BaP6Pt4 [C2/c] was studied in r2SCAN meta-GGA, where its distance to the next valence band equals 0.21 eV.
Na2NbO6U [P4mm] was studied in r²SCAN+U, where its electrons per atom (filled shells, U 6d) equals 1.7, its band centre from the valence band top (filled shells, U 6d) equals -4.09 eV, its electrons per atom (filled shells, U 5f) equals 2.6, its band centre from the valence band top (filled shells, U 5f) equals -1.65 eV, its electrons per atom (filled shells, Nb 4d) equals 2.6 and its band centre from the valence band top (filled shells, Nb 4d) equals -4.44 eV.
Within r2SCAN meta-GGA, GeMo6Si [Pm-3] (remark: metallic, and in good metals electrons carry most of the heat) is found to have an electronic thermal conductivity by Wiedemann Franz at 300 K of 51 W/(m K), a bulk over shear modulus of 1.92, a longitudinal sound speed of 6.80 km/s, a transverse sound speed of 3.77 km/s, a mean sound speed of 4.20 km/s, a Debye temperature of 510 K and a minimum lattice thermal conductivity of 1.3 W/(m K).
CeO4Pa [R-3m] was studied in HSE06 hybrid DFT, where its calculated least direct gap equals 2.20 eV.
BHNa2O2 [Cmcm] was studied in r2SCAN meta-GGA, where its calculated band gap equals 5.2 eV.
Ti4MoTe4 [I4/m] was studied in r2SCAN meta-GGA, where its electrons per atom (filled shells, Te 5p) equals 4.5 and its band centre from the Fermi level (filled shells, Te 5p) equals -4.05 eV.
Within r2SCAN meta-GGA, FeIn2NiRh4 [P4/mmm] is found to have a volume of 15 Å³ per atom.
Sr4CuAu3 [Pmm2] was studied in r2SCAN meta-GGA, where its shear modulus equals 18.6 GPa, its Young's modulus equals 48.1 GPa, its Poisson ratio equals 0.29, its density equals 7.14 g/cm³, its hydrostatic bulk modulus equals 38.9 GPa and its universal anisotropy index equals 0.16.